polar orthorhombic (Pca21) ZrO2 with Ti on 25% of the cation sites (zero external stress, random alloy modelled by one Zr24Ti8O64 SQS) was studied in HSE06 on r²SCAN+rVV10 geometries (remark: not checked against measurements), where its theoretical band gap (counting any defect levels) equals 4.5 eV.
C at the coincidence interface of Mo(110) with bcc Ta(110) (one solute atom per 0.63 nm², matched at 9:8 surface cells, rotated by 19.5°, Ta strained by 1.1% and 1.1%) was studied in RPBE (remark: not checked against measurements; an idealized interface, with no sites tried inside the Ta; an atom of the conductor has entered the other material), where its segregation energy from an interstitial site in bulk Mo (negative if bound) (most stable site) equals -1.15 eV.
Within rev-vdW-DF2//r²SCAN+rVV10, the reaction MoCl5 → MoCl4* + Cl* at a full inhibitor layer of trimethoxy(propyl)silane (bound by Si(nPr)(OMe)3 → SiC5H13O2* + CH2O* + ½ H2; 2.0 per nm²) on bare W(110) (1.48 nm² cell) (remark: not checked against measurements; the reference layer relaxed to a lower form) is found to have a reaction energy (from the separated reactants to the adsorbed products) of -1.90 eV.
Within HSE06 on r²SCAN geometries, an O atom (bonded to 2 In, 1 Ga and 1 Zn; 2.87 Å from the defect) at an O vacancy holding one H (charge +1; as H on metal; the missing O was bonded to 3 In; nearest metals In at 2.0 Å, In at 2.0 Å, In at 2.2 Å, Ga at 3.5 Å and Zn at 3.7 Å) in amorphous multicomponent oxide with In, Ga and Zn cations in a mole ratio of 3:1:2 (remark: such values missed their lab check; a learned potential made the glass) is found to have a quadrupole coupling C_Q of ¹⁷O of 2.96 MHz.
Bi3Sr (Pm-3m) (r2SCAN-optimized geometry) was studied in r2SCAN meta-GGA (remark: without dispersion, so weakly bound layers or chains may lie too far apart), where its ballistic conductance per area (across the (001) plane) equals 0.573 ×10¹⁵ S/m², its ballistic conductance per area (across the (110) plane) equals 0.566 ×10¹⁵ S/m² and its ballistic conductance per area (across the (111) plane) equals 0.581 ×10¹⁵ S/m².
Within ωB97M-V/C-PCM//B3LYP-D4, acid attack by aqueous H3O⁺ on the silicon nitride model cluster Si(OH)3-NH2 with hydrolysis of its Si–N bond (2 extra explicit H2O, [etchant] = 1 M, associative alternative to the lowest pathway found) (remark: this method missed its lab check; ωB97M-V's Si-N barriers are far below those from measured etch rates) is found to have a Gibbs energy barrier at 25 °C (largest rise from the reactants or any minimum reached first) of 42.4 kJ/mol.
Within HSE06 hybrid DFT, interstitial Cr (Cr_i) in 4H-CSi is found to have a distance from the Cr atom to its nearest neighbour, C (charge +3) of 2.04 Å, a distance from the Cr atom to its nearest neighbour, C (charge +2) of 2.09 Å, a distance from the Cr atom to its nearest neighbour, Si (charge +1) of 2.12 Å and a distance from the Cr atom to its nearest neighbour, Si (charge 0) of 2.12 Å.
the K–Sr pair (neutral atoms, isolated) (energy: CM frame, scattering: classical, potential: repulsive part, state: lowest found) was studied in scalar-relativistic PBE0 (remark: not checked against measurements), where its momentum-transfer cross section (at 100 eV) equals 4.53 Å², its momentum-transfer cross section (at 300 eV) equals 2.58 Å², its momentum-transfer cross section (at 1000 eV) equals 1.24 Å² and its momentum-transfer cross section (at 3000 eV) equals 0.591 Å².